Calculated properties

CsLaTe2 (R-3m) by r2SCAN + SOC => r2SCAN band gap with spin-orbit coupling 1.69 eV
Li2NdSe4Tm (P2/m) by r2SCAN (remark: 4f levels left out) => theoretical direct gap Eg^dir 1.85 eV
Hf2SnB (P63/mmc) by r2SCAN => atomic volume 19 Å^3/atom
KBaLaBr6 (P-31c) by r2SCAN+rVV10 => average atomic basin volume of potassium from Bader analysis 21.6 Å^3, average atomic basin volume of barium from Bader analysis 29.2 Å^3, average atomic basin volume of lanthanum from Bader analysis 21.7 Å^3, average atomic basin volume of bromine from Bader analysis 46.1 Å^3
La3O8Re (Cmcm) by r2SCAN => energy offset between the first and second valence bands 0.00 eV
RhSe (R3m) by r2SCAN => 400–700 nm absorption cross section per volume of a sphere in water in the small-particle limit 15 μm²/μm³, 700–1350 nm absorption cross section per volume of a sphere in water in the small-particle limit 5.7 μm²/μm³
AlCuPdZn (F-43m) by r2SCAN (remark: metallic, and in good metals electrons carry most of the heat) => B/G 3.56, speed of longitudinal sound waves 5.07 km/s, vt 2.29 km/s, average acoustic velocity 2.58 km/s, θD 323 K, κL,min 0.95 W m⁻¹ K⁻¹
Ag2CuIn3Mg3 (P-62m) by r2SCAN => number of electrons in occupied 3d states per Cu atom 9.7, centre of gravity of the occupied Cu 3d states with respect to the Fermi energy -3.46 eV, number of electrons in occupied 4d states per Ag atom 9.8, centre of gravity of the occupied Ag 4d states with respect to the Fermi energy -5.50 eV, number of electrons in occupied 5s states per In atom 1.5, centre of gravity of the occupied In 5s states with respect to the Fermi energy -5.68 eV
BCsFeO11P3 (Pnma) by r2SCAN+U => electron effective mass along the c axis 13 m_e, effective mass of electrons along the crystallographic a axis 26 m_e
Au4GaLa2Zn3 (P-4m2) by r2SCAN => L* 83, a* value 1, b* 2, chroma (C*ab) 2
Ba6FS5 (C2/m) by r2SCAN+rVV10 => second-order elastic constant C11 74.8 GPa, second-order elastic constant C12 24.2 GPa, second-order elastic constant C13 32.4 GPa, second-order elastic constant C22 74.4 GPa, second-order elastic constant C23 32.5 GPa, second-order elastic constant C33 67.0 GPa
RbYCuSe3 (P21/m) by r2SCAN+rVV10 => theoretical bandgap 0.0 eV
AgGeS2 (Pmn21) by r2SCAN (remark: metallic, and in good metals electrons carry most of the heat) => B/G 3.11, speed of longitudinal sound waves 3.82 km/s, vt 1.81 km/s, average acoustic velocity 2.04 km/s, θD 218 K, κL,min 0.53 W m⁻¹ K⁻¹
Fr2NpS3 (C2/c) by r2SCAN+rVV10 => Np magnetic moment 2.81 μ_B
Np3O8Pu (Pm-3m) by r2SCAN => Pu magnetic moment 3.68 μ_B
Au4Pd4Pt (I4/mmm) by r2SCAN => plasma frequency ωp 5.90 eV, Fermi velocity vF (rms) 6.34 ×10⁵ m/s, product of electrical resistivity ρ and carrier mean free path λ 10.0 ×10⁻¹⁶ Ω m², smallest principal plasma frequency 5.74 eV, largest principal plasma frequency 6.22 eV, ρλ along the most favorable axis 8.65 ×10⁻¹⁶ Ω m²
In2Rh3SnY3 (Amm2) by r2SCAN => second-order elastic constant C44 19.1 GPa, second-order elastic constant C55 49.5 GPa, second-order elastic constant C66 50.5 GPa
CaGa3La2Rh4 (P-4m2) by r2SCAN => wavelength of the reflectance dip 670 nm, reflectivity at the dip 49 %
BaPd6Sn4 (P-6m2) by r2SCAN => product of resistivity and electron mean free path along the least favourable axis 30.4 ×10⁻¹⁶ Ω m²
Rh3Sc2Zr2 (R-3m) by r2SCAN => 400–700 nm absorption cross section per volume of a sphere in water in the small-particle limit 15 μm²/μm³, 700–1350 nm absorption cross section per volume of a sphere in water in the small-particle limit 5.4 μm²/μm³
Au3InTe4Ti (P-43m) by r2SCAN + SOC => spin-orbit-induced spin splitting in the valence band 3 meV, conduction-band spin splitting Δc 69 meV, conduction-band spin-splitting constant α 0.31 eV Å
As2Co2O8Sr (R-3) by r2SCAN+U => net magnetization 0.5 Bohr magnetons per atom
CaFNSr (R3m) by r2SCAN => atomic volume 17 Å^3/atom
C32H26Mn2N4O10 (P-1) by r2SCAN+rVV10 => mean atomic spin moment of manganese including its induced spin density 5 μ_B